Relaxed structures from a DFT study of interstitial Mo inside the layer in free-standing monolayer MoSi2N4

They can include metastable forms and reference structures, such as a clean host or a free molecule. Learned potentials proposed many of the starting structures, and made any amorphous part.

A slab (Mo37N144Si72, charge -1, net moment 1 μB), relaxed in r2SCAN+rVV10:
253
Lattice="17.3378 0 0 -8.6689 15.015 0 0 0 23" pbc="T T F"
N 1.489 0.86 7.89
N 15.849 0.86 7.891
N 0 3.391 7.904
N -5.734 13.32 7.904
N 5.734 13.32 7.904
N 8.669 13.293 7.888
N 4.347 0.831 8.02
N 7.227 0.834 8.025
N 10.111 0.834 8.025
N 12.991 0.831 8.021
N 2.893 3.349 8.021
N 5.779 3.337 8.027
N 8.669 3.337 8.023
N 11.559 3.337 8.027
N 14.445 3.349 8.021
N 4.335 5.842 8.025
N 7.224 5.839 8.023
N 10.113 5.839 8.023
N 13.002 5.842 8.025
N -1.447 5.857 8.016
N 1.447 5.857 8.016
N -2.888 8.343 8.02
N 0 8.348 8.016
N 2.888 8.343 8.02
N 5.777 8.339 8.025
N 8.669 8.341 8.027
N 11.561 8.339 8.025
N -4.321 10.834 8.015
N -1.44 10.842 8.016
N 1.44 10.842 8.016
N 4.321 10.834 8.015
N 7.215 10.834 8.02
N 10.123 10.834 8.02
N -2.874 13.34 8.015
N 0 13.345 8.02
N 2.874 13.34 8.015
Si 0 1.69 8.366
Si -7.208 14.17 8.368
Si 7.207 14.17 8.367
Si 2.9 1.675 8.504
Si 5.782 1.666 8.529
Si 8.669 1.668 8.526
Si 11.555 1.666 8.529
Si 14.438 1.674 8.504
Si -1.438 4.183 8.501
Si 1.438 4.183 8.501
Si 4.334 4.175 8.529
Si 7.224 4.171 8.525
Si 10.114 4.171 8.525
Si 13.004 4.175 8.529
Si -2.89 6.678 8.524
Si 0 6.682 8.519
Si 2.889 6.678 8.524
Si 5.779 6.673 8.526
Si 8.669 6.674 8.525
Si 11.558 6.673 8.526
Si -4.331 9.174 8.524
Si -1.444 9.177 8.52
Si 1.443 9.177 8.52
Si 4.331 9.174 8.524
Si 7.22 9.174 8.529
Si 10.117 9.174 8.529
Si -5.766 11.679 8.5
Si -2.883 11.674 8.519
Si 0 11.677 8.52
Si 2.882 11.674 8.519
Si 5.766 11.679 8.5
Si 8.669 11.665 8.503
Si -4.328 14.169 8.5
Si -1.442 14.179 8.524
Si 1.441 14.179 8.524
Si 4.328 14.169 8.5
N 0 1.913 10.097
N -7.015 14.06 10.098
N 7.014 14.059 10.097
N 2.887 1.667 10.249
N 14.451 1.667 10.25
N -1.447 4.203 10.243
N 1.447 4.204 10.243
N -5.753 11.661 10.243
N 5.753 11.661 10.243
N 8.669 11.681 10.249
N -4.306 14.167 10.243
N 4.306 14.167 10.243
N 5.78 1.667 10.26
N 8.669 1.67 10.257
N 11.557 1.667 10.26
N 4.333 4.173 10.26
N 7.224 4.171 10.257
N 10.113 4.171 10.257
N 13.004 4.173 10.26
N -2.891 6.681 10.256
N 0 6.688 10.253
N 2.891 6.681 10.256
N 5.781 6.672 10.257
N 8.669 6.673 10.257
N 11.557 6.672 10.257
N -4.329 9.171 10.256
N -1.443 9.177 10.253
N 1.442 9.177 10.253
N 4.329 9.171 10.256
N 7.222 9.175 10.26
N 10.116 9.175 10.26
N -2.877 11.671 10.252
N 0 11.676 10.253
N 2.877 11.671 10.253
N -1.438 14.178 10.256
N 1.438 14.178 10.256
Mo -0.001 0.002 10.46
Mo 8.669 0 11.5
Mo -1.454 2.55 11.501
Mo 1.454 2.55 11.501
Mo 4.33 2.5 11.5
Mo 7.224 2.503 11.5
Mo 10.114 2.503 11.5
Mo 13.008 2.5 11.501
Mo -2.887 5.018 11.501
Mo 0 5.028 11.501
Mo 2.887 5.018 11.501
Mo 5.779 5.004 11.501
Mo 8.669 5.005 11.5
Mo 11.558 5.004 11.501
Mo -4.334 7.508 11.501
Mo -1.445 7.515 11.501
Mo 1.445 7.515 11.501
Mo 4.334 7.508 11.501
Mo 7.225 7.507 11.501
Mo 10.113 7.507 11.501
Mo -5.767 10.006 11.5
Mo -2.883 10.007 11.5
Mo 0 10.01 11.5
Mo 2.883 10.007 11.5
Mo 5.767 10.006 11.5
Mo 8.669 10.014 11.5
Mo -7.189 12.481 11.501
Mo -4.315 12.501 11.5
Mo -1.439 12.509 11.5
Mo 1.438 12.509 11.5
Mo 4.315 12.501 11.5
Mo 7.189 12.481 11.501
Mo -5.735 15 11.501
Mo -2.88 15.006 11.5
Mo 2.88 15.006 11.5
Mo 5.734 15 11.501
Mo 0 0.002 12.542
N 5.781 1.667 12.741
N 8.669 1.67 12.744
N 11.557 1.667 12.741
N 4.334 4.173 12.741
N 7.224 4.171 12.744
N 10.113 4.171 12.744
N 13.004 4.173 12.741
N -2.891 6.681 12.745
N 0 6.688 12.749
N 2.891 6.681 12.745
N 5.781 6.672 12.744
N 8.669 6.673 12.744
N 11.557 6.672 12.744
N -4.329 9.171 12.745
N -1.443 9.178 12.748
N 1.442 9.178 12.748
N 4.329 9.171 12.745
N 7.222 9.175 12.741
N 10.116 9.175 12.741
N -2.877 11.671 12.748
N 0 11.676 12.748
N 2.877 11.671 12.748
N -1.438 14.178 12.745
N 1.438 14.178 12.745
N 2.887 1.667 12.752
N 14.451 1.667 12.752
N -1.447 4.204 12.758
N 1.447 4.204 12.759
N -5.753 11.661 12.758
N 5.753 11.661 12.758
N 8.669 11.681 12.752
N -4.306 14.167 12.758
N 4.306 14.167 12.758
N 0 1.913 12.905
N -7.015 14.059 12.904
N 7.015 14.06 12.904
Si 2.9 1.675 14.497
Si 5.782 1.666 14.472
Si 8.669 1.669 14.475
Si 11.556 1.666 14.472
Si 14.438 1.674 14.497
Si -1.438 4.183 14.501
Si 1.438 4.183 14.501
Si 4.334 4.175 14.472
Si 7.224 4.171 14.476
Si 10.114 4.171 14.476
Si 13.004 4.175 14.472
Si -2.89 6.678 14.477
Si 0 6.682 14.482
Si 2.889 6.678 14.477
Si 5.779 6.673 14.475
Si 8.669 6.674 14.476
Si 11.558 6.673 14.475
Si -4.331 9.174 14.477
Si -1.444 9.177 14.481
Si 1.443 9.177 14.481
Si 4.331 9.174 14.477
Si 7.22 9.174 14.472
Si 10.117 9.174 14.472
Si -5.766 11.679 14.501
Si -2.883 11.674 14.482
Si 0 11.677 14.481
Si 2.882 11.674 14.482
Si 5.765 11.679 14.5
Si 8.669 11.665 14.497
Si -4.329 14.169 14.5
Si -1.442 14.179 14.477
Si 1.441 14.179 14.477
Si 4.328 14.169 14.501
Si 0 1.691 14.636
Si -7.208 14.17 14.634
Si 7.207 14.17 14.634
N 4.347 0.831 14.98
N 7.227 0.834 14.976
N 10.111 0.834 14.976
N 12.991 0.831 14.981
N 2.893 3.35 14.981
N 5.779 3.337 14.974
N 8.669 3.337 14.978
N 11.559 3.337 14.974
N 14.445 3.349 14.981
N 4.335 5.842 14.976
N 7.224 5.839 14.978
N 10.113 5.839 14.978
N 13.002 5.842 14.976
N -1.447 5.857 14.986
N 1.447 5.857 14.986
N -2.888 8.343 14.981
N 0 8.348 14.985
N 2.888 8.343 14.981
N 5.777 8.339 14.976
N 8.669 8.342 14.974
N 11.561 8.339 14.976
N -4.321 10.834 14.986
N -1.44 10.842 14.985
N 1.44 10.842 14.985
N 4.32 10.834 14.986
N 7.215 10.834 14.98
N 10.123 10.834 14.981
N -2.874 13.34 14.985
N 0 13.345 14.981
N 2.874 13.34 14.986
N 1.489 0.86 15.111
N 15.849 0.86 15.111
N 0 3.391 15.099
N -5.734 13.32 15.097
N 5.733 13.32 15.097
N 8.669 13.294 15.112

A slab (Mo37N144Si72, charge -1, net moment 1 μB), relaxed in HSE06:
253
Lattice="17.2989 0 0 -8.6494 14.9813 0 0 0 23" pbc="T T F"
N 1.484 0.858 7.905
N 15.815 0.858 7.905
N 0 3.385 7.914
N -5.719 13.29 7.914
N 5.719 13.29 7.914
N 8.65 13.267 7.904
N 4.337 0.829 8.033
N 7.211 0.832 8.037
N 10.088 0.832 8.037
N 12.962 0.829 8.033
N 2.886 3.342 8.033
N 5.766 3.329 8.039
N 8.649 3.33 8.035
N 11.533 3.33 8.039
N 14.413 3.342 8.033
N -1.444 5.844 8.028
N 1.444 5.844 8.028
N 4.326 5.829 8.037
N 7.208 5.826 8.035
N 10.091 5.826 8.035
N 12.973 5.829 8.037
N -2.882 8.324 8.032
N 0 8.329 8.028
N 2.882 8.324 8.032
N 5.764 8.321 8.037
N 8.649 8.324 8.039
N 11.534 8.321 8.037
N -4.311 10.81 8.028
N -1.437 10.818 8.028
N 1.437 10.818 8.028
N 4.311 10.81 8.028
N 7.199 10.811 8.033
N 10.1 10.811 8.033
N -2.868 13.31 8.028
N 0 13.316 8.032
N 2.868 13.31 8.028
Si 0 1.69 8.378
Si -7.187 14.137 8.379
Si 7.187 14.137 8.379
Si 2.893 1.671 8.518
Si 5.769 1.663 8.542
Si 8.649 1.665 8.539
Si 11.53 1.663 8.542
Si 14.406 1.671 8.518
Si -1.434 4.174 8.515
Si 1.434 4.174 8.515
Si 4.324 4.165 8.542
Si 7.207 4.162 8.538
Si 10.091 4.162 8.538
Si 12.975 4.165 8.542
Si -2.883 6.663 8.537
Si 0 6.667 8.533
Si 2.883 6.663 8.537
Si 5.766 6.659 8.539
Si 8.649 6.659 8.538
Si 11.532 6.659 8.539
Si -4.321 9.154 8.537
Si -1.44 9.157 8.533
Si 1.44 9.156 8.533
Si 4.321 9.154 8.537
Si 7.205 9.154 8.542
Si 10.094 9.154 8.542
Si -2.876 11.648 8.533
Si 2.876 11.648 8.533
Si 8.649 11.641 8.518
Si -5.752 11.653 8.515
Si 0 11.651 8.533
Si 5.753 11.653 8.515
Si -4.318 14.137 8.515
Si -1.438 14.148 8.537
Si 1.438 14.148 8.537
Si 4.318 14.137 8.514
N 0 1.906 10.108
N -7.001 14.03 10.108
N 7.001 14.03 10.109
N 2.882 1.664 10.264
N 5.768 1.663 10.273
N 8.649 1.667 10.27
N 11.531 1.663 10.273
N 14.417 1.665 10.264
N -1.443 4.193 10.257
N 1.443 4.194 10.257
N 4.324 4.165 10.273
N 7.208 4.162 10.27
N 10.091 4.162 10.27
N 12.975 4.165 10.273
N -2.884 6.666 10.269
N 0 6.673 10.266
N 2.884 6.666 10.269
N 5.768 6.658 10.27
N 8.649 6.658 10.27
N 11.531 6.658 10.27
N -4.319 9.151 10.269
N -1.439 9.157 10.266
N 1.439 9.157 10.266
N 4.319 9.151 10.269
N 7.205 9.155 10.273
N 10.094 9.155 10.273
N -5.74 11.635 10.257
N -2.871 11.645 10.266
N 2.871 11.645 10.266
N 5.74 11.635 10.257
N 0 11.65 10.266
N 8.65 11.653 10.264
N -4.297 14.135 10.257
N -1.435 14.147 10.269
N 1.435 14.147 10.269
N 4.297 14.136 10.257
Mo 0 0.002 10.467
Mo 8.649 0 11.5
Mo -1.453 2.544 11.5
Mo 1.453 2.544 11.5
Mo 4.322 2.496 11.5
Mo 7.208 2.498 11.5
Mo 10.091 2.498 11.5
Mo 12.977 2.496 11.5
Mo -2.881 5.008 11.5
Mo 0 5.017 11.5
Mo 2.881 5.008 11.5
Mo 5.767 4.994 11.5
Mo 8.649 4.994 11.5
Mo 11.532 4.994 11.5
Mo -4.324 7.491 11.5
Mo -1.441 7.499 11.5
Mo 1.441 7.499 11.5
Mo 4.324 7.491 11.5
Mo 7.208 7.491 11.5
Mo 10.091 7.491 11.5
Mo -5.754 9.983 11.5
Mo -2.877 9.984 11.5
Mo 0 9.988 11.5
Mo 2.877 9.984 11.5
Mo 5.754 9.983 11.5
Mo 8.649 9.991 11.5
Mo -7.174 12.451 11.5
Mo -4.305 12.474 11.5
Mo -1.435 12.481 11.5
Mo 1.435 12.481 11.5
Mo 4.306 12.474 11.5
Mo 7.174 12.451 11.5
Mo -5.72 14.968 11.5
Mo -2.873 14.973 11.5
Mo 2.873 14.973 11.5
Mo 5.72 14.968 11.5
Mo 0 0.002 12.534
N 2.882 1.664 12.737
N 5.768 1.663 12.727
N 8.649 1.667 12.73
N 11.531 1.663 12.727
N 14.417 1.665 12.737
N -1.443 4.194 12.744
N 1.443 4.194 12.744
N 4.324 4.165 12.727
N 7.208 4.162 12.731
N 10.091 4.162 12.731
N 12.975 4.165 12.727
N -2.884 6.666 12.731
N 0 6.673 12.735
N 2.884 6.666 12.731
N 5.768 6.658 12.73
N 8.649 6.658 12.731
N 11.531 6.658 12.73
N -4.319 9.151 12.731
N -1.439 9.157 12.734
N 1.439 9.157 12.734
N 4.319 9.151 12.731
N 7.205 9.155 12.727
N 10.094 9.155 12.727
N -5.74 11.635 12.743
N -2.871 11.645 12.734
N 2.871 11.645 12.734
N 5.74 11.635 12.743
N 0 11.65 12.734
N 8.649 11.653 12.737
N -4.297 14.135 12.743
N -1.435 14.147 12.731
N 1.435 14.147 12.731
N 4.297 14.136 12.743
N 0 1.905 12.893
N -7 14.029 12.892
N 7.001 14.03 12.892
Si 2.893 1.671 14.482
Si 5.769 1.663 14.458
Si 8.649 1.665 14.462
Si 11.53 1.663 14.458
Si 14.406 1.671 14.482
Si -1.434 4.174 14.486
Si 1.434 4.174 14.486
Si 4.324 4.165 14.458
Si 7.207 4.162 14.462
Si 10.091 4.162 14.462
Si 12.975 4.165 14.458
Si -2.883 6.663 14.463
Si 0 6.667 14.468
Si 2.883 6.663 14.463
Si 5.766 6.659 14.462
Si 8.649 6.659 14.462
Si 11.533 6.659 14.462
Si -4.321 9.154 14.463
Si -1.44 9.156 14.467
Si 1.44 9.157 14.467
Si 4.321 9.154 14.463
Si 7.205 9.154 14.458
Si 10.094 9.154 14.458
Si -2.876 11.648 14.468
Si 2.876 11.648 14.468
Si 8.65 11.641 14.482
Si -5.752 11.653 14.486
Si 0 11.651 14.467
Si 5.752 11.653 14.486
Si -4.318 14.137 14.486
Si -1.438 14.148 14.463
Si 1.438 14.148 14.463
Si 4.318 14.137 14.486
Si 0 1.691 14.623
Si -7.187 14.137 14.622
Si 7.187 14.137 14.622
N 4.337 0.829 14.967
N 7.211 0.832 14.964
N 10.088 0.832 14.964
N 12.962 0.829 14.967
N 2.886 3.342 14.967
N 5.766 3.329 14.961
N 8.649 3.33 14.966
N 11.533 3.329 14.961
N 14.413 3.342 14.967
N -1.444 5.844 14.973
N 1.444 5.844 14.973
N 4.326 5.829 14.964
N 7.208 5.826 14.966
N 10.091 5.826 14.966
N 12.973 5.829 14.964
N -2.882 8.324 14.968
N 0 8.329 14.972
N 2.882 8.324 14.968
N 5.764 8.321 14.964
N 8.649 8.324 14.961
N 11.535 8.321 14.964
N -4.311 10.81 14.973
N -1.437 10.818 14.972
N 1.437 10.818 14.972
N 4.311 10.81 14.973
N 7.199 10.811 14.967
N 10.1 10.811 14.967
N -2.867 13.31 14.973
N 0 13.316 14.968
N 2.868 13.31 14.973
N 1.484 0.858 15.095
N 15.815 0.857 15.096
N 0 3.385 15.087
N -5.719 13.29 15.087
N 5.719 13.29 15.087
N 8.65 13.267 15.096

A slab (Mo37N144Si72, charge -2), relaxed in r2SCAN+rVV10:
253
Lattice="17.3378 0 0 -8.6689 15.015 0 0 0 23" pbc="T T F"
N 1.52 0.878 7.834
N 15.819 0.877 7.834
N 8.67 13.258 7.832
N 0 3.369 7.91
N -5.753 13.331 7.91
N 5.753 13.331 7.91
N 4.355 0.831 8.015
N 7.228 0.834 8.02
N 10.109 0.834 8.02
N 12.983 0.831 8.015
N 5.78 3.337 8.024
N 8.669 3.337 8.019
N 11.557 3.337 8.024
N 2.897 3.356 8.016
N 14.44 3.356 8.015
N 4.336 5.843 8.021
N 7.224 5.839 8.019
N 10.114 5.839 8.019
N 13.002 5.843 8.02
N -1.445 5.852 8.011
N 1.445 5.852 8.012
N -2.888 8.342 8.016
N 0 8.346 8.011
N 2.888 8.343 8.016
N 5.776 8.338 8.021
N 8.669 8.34 8.024
N 11.561 8.338 8.02
N -4.324 10.837 8.011
N -1.441 10.842 8.011
N 1.441 10.842 8.011
N 4.324 10.837 8.012
N 7.211 10.827 8.015
N 10.127 10.827 8.015
N -2.879 13.341 8.011
N 0 13.345 8.015
N 2.878 13.341 8.011
Si 0 1.63 8.373
Si -7.26 14.2 8.375
Si 7.26 14.2 8.375
Si 2.902 1.676 8.488
Si 5.783 1.665 8.531
Si 8.669 1.667 8.527
Si 11.555 1.665 8.531
Si 14.435 1.676 8.489
Si -1.431 4.17 8.499
Si 1.431 4.171 8.499
Si 4.333 4.176 8.531
Si 7.223 4.17 8.526
Si 10.114 4.17 8.526
Si 13.005 4.176 8.531
Si -2.887 6.675 8.524
Si 0 6.678 8.519
Si 2.887 6.675 8.524
Si 5.778 6.673 8.527
Si 8.669 6.674 8.526
Si 11.559 6.674 8.527
Si -4.332 9.177 8.524
Si -1.444 9.177 8.52
Si 1.444 9.177 8.52
Si 4.332 9.177 8.524
Si 7.219 9.174 8.531
Si 10.119 9.174 8.531
Si -5.773 11.691 8.499
Si -2.886 11.676 8.519
Si 0 11.677 8.52
Si 2.886 11.676 8.519
Si 5.773 11.691 8.499
Si 8.669 11.662 8.487
Si -4.343 14.169 8.499
Si -1.445 14.178 8.523
Si 1.445 14.178 8.524
Si 4.343 14.169 8.499
N 0 1.914 10.1
N -7.015 14.06 10.101
N 7.014 14.059 10.101
N 2.885 1.666 10.242
N 14.453 1.666 10.242
N -1.447 4.203 10.242
N 1.447 4.204 10.242
N -5.753 11.661 10.242
N 5.753 11.66 10.242
N 8.669 11.682 10.241
N -4.306 14.167 10.242
N 4.306 14.167 10.242
N 5.781 1.667 10.26
N 8.669 1.67 10.256
N 11.557 1.667 10.26
N 4.334 4.173 10.26
N 7.224 4.171 10.256
N 10.113 4.171 10.256
N 13.004 4.173 10.26
N -2.89 6.681 10.255
N 0 6.688 10.252
N 2.89 6.681 10.255
N 5.78 6.672 10.256
N 8.669 6.672 10.256
N 11.557 6.672 10.256
N -4.329 9.172 10.254
N -1.442 9.177 10.251
N 1.442 9.177 10.252
N 4.328 9.172 10.255
N 7.222 9.174 10.26
N 10.116 9.174 10.26
N -2.877 11.671 10.251
N 0 11.676 10.251
N 2.877 11.671 10.252
N -1.438 14.178 10.254
N 1.438 14.178 10.254
Mo -0.001 0.003 10.446
Mo 8.669 -0.001 11.499
Mo -1.453 2.549 11.5
Mo 1.454 2.549 11.501
Mo 4.328 2.499 11.5
Mo 7.223 2.503 11.499
Mo 10.114 2.503 11.5
Mo 13.01 2.499 11.5
Mo -2.886 5.017 11.5
Mo 0 5.026 11.5
Mo 2.886 5.018 11.5
Mo 5.779 5.004 11.5
Mo 8.669 5.005 11.5
Mo 11.559 5.004 11.5
Mo -4.334 7.508 11.5
Mo -1.445 7.515 11.5
Mo 1.444 7.515 11.5
Mo 4.333 7.508 11.5
Mo 7.225 7.508 11.5
Mo 10.113 7.508 11.5
Mo -5.767 10.007 11.499
Mo -2.883 10.007 11.499
Mo 0 10.01 11.499
Mo 2.883 10.007 11.5
Mo 5.767 10.007 11.5
Mo 8.669 10.017 11.5
Mo -7.19 12.482 11.5
Mo -4.317 12.502 11.499
Mo -1.439 12.509 11.499
Mo 1.439 12.509 11.499
Mo 4.317 12.502 11.5
Mo 7.19 12.482 11.5
Mo -5.736 15 11.5
Mo -2.881 15.006 11.499
Mo 2.881 15.006 11.5
Mo 5.736 14.999 11.5
Mo 0 0.002 12.555
N 5.781 1.667 12.739
N 8.669 1.67 12.743
N 11.556 1.667 12.739
N 4.334 4.173 12.739
N 7.224 4.171 12.743
N 10.113 4.171 12.743
N 13.004 4.173 12.739
N -2.89 6.681 12.745
N 0 6.688 12.748
N 2.89 6.681 12.745
N 5.78 6.672 12.743
N 8.669 6.672 12.743
N 11.557 6.672 12.743
N -4.329 9.172 12.744
N -1.443 9.178 12.747
N 1.442 9.178 12.747
N 4.328 9.172 12.745
N 7.222 9.174 12.739
N 10.116 9.174 12.739
N -2.877 11.671 12.747
N 0 11.676 12.747
N 2.877 11.671 12.747
N -1.439 14.178 12.744
N 1.438 14.178 12.744
N 2.885 1.666 12.758
N 14.453 1.666 12.758
N -1.447 4.204 12.758
N 1.447 4.204 12.758
N -5.753 11.661 12.757
N 5.753 11.66 12.757
N 8.669 11.682 12.758
N -4.306 14.167 12.757
N 4.306 14.167 12.757
N 0 1.913 12.901
N -7.014 14.059 12.899
N 7.014 14.059 12.9
Si 2.902 1.676 14.512
Si 5.782 1.665 14.468
Si 8.669 1.668 14.472
Si 11.555 1.665 14.469
Si 14.436 1.676 14.512
Si -1.431 4.171 14.502
Si 1.43 4.171 14.501
Si 4.333 4.176 14.469
Si 7.223 4.17 14.473
Si 10.114 4.17 14.473
Si 13.005 4.176 14.469
Si -2.887 6.675 14.476
Si 0 6.678 14.481
Si 2.887 6.675 14.476
Si 5.778 6.674 14.473
Si 8.669 6.674 14.473
Si 11.559 6.674 14.473
Si -4.332 9.178 14.475
Si -1.444 9.177 14.479
Si 1.443 9.177 14.479
Si 4.332 9.177 14.476
Si 7.219 9.174 14.468
Si 10.119 9.174 14.469
Si -5.773 11.692 14.501
Si -2.886 11.676 14.48
Si 0 11.677 14.479
Si 2.886 11.676 14.48
Si 5.773 11.691 14.501
Si 8.669 11.663 14.512
Si -4.343 14.169 14.501
Si -1.445 14.178 14.475
Si 1.445 14.178 14.475
Si 4.342 14.169 14.501
Si 0.001 1.631 14.628
Si -7.261 14.201 14.625
Si 7.259 14.2 14.626
N 4.355 0.832 14.984
N 7.228 0.834 14.978
N 10.109 0.834 14.979
N 12.983 0.831 14.984
N 5.78 3.337 14.975
N 8.669 3.337 14.98
N 11.557 3.337 14.975
N 2.897 3.357 14.985
N 14.44 3.356 14.985
N 4.336 5.844 14.979
N 7.224 5.839 14.98
N 10.113 5.839 14.98
N 13.002 5.843 14.979
N -1.446 5.853 14.988
N 1.445 5.853 14.989
N -2.889 8.343 14.983
N 0 8.347 14.988
N 2.888 8.343 14.984
N 5.776 8.338 14.979
N 8.669 8.34 14.975
N 11.561 8.338 14.979
N -4.324 10.838 14.988
N -1.441 10.842 14.988
N 1.441 10.842 14.988
N 4.323 10.837 14.988
N 7.211 10.827 14.984
N 10.127 10.827 14.984
N -2.879 13.341 14.988
N 0 13.345 14.983
N 2.878 13.341 14.988
N 0 3.37 15.092
N -5.753 13.332 15.09
N 5.752 13.331 15.09
N 1.52 0.879 15.167
N 15.819 0.877 15.166
N 8.669 13.259 15.168
